Calculated properties

## one oxygen atom introduced into the amorphous Ti38B25N37 structure, one cell, deepest site, neighbors: Ti (1.91 Å), Ti (1.94 Å), Ti (2.05 Å), Ti (2.07 Å), ZPE excluded
PBEsol on rescaled r2SCAN geometries results
remark: not checked against measurements; a cell of the glass isn't fully settled; a learned potential made the glass
energy of solution per solute atom at the most favorable site with respect to gas-phase triplet O2: -4.52 eV

## the sublimation Nb2(C3H9NSi)2(NMe2)6(s) → Nb2(C3H9NSi)2(NMe2)6(g) (C3H9NSi has SMILES C[Si](C)(C)[N-2]), molecular crystal, space group P-1, 6 formula units per primitive cell, hypothetical packing copied from the Ta analogue
rev-vdW-DF2 results
remark: this method missed its lab check on differences between like compounds; this functional's sublimation energies depend on the pseudopotentials
static sublimation energy without vibrational contributions: 137.6 kJ mol⁻¹
sublimation enthalpy at 298 K, estimated as the static lattice energy magnitude minus 2RT: 132.7 kJ mol⁻¹
energy cost of breaking up the lattice into free molecules without geometry relaxation: 141.6 kJ mol⁻¹
molecular relaxation energy (gas-phase minimum minus isolated molecule at its crystal geometry): -3.9 kJ mol⁻¹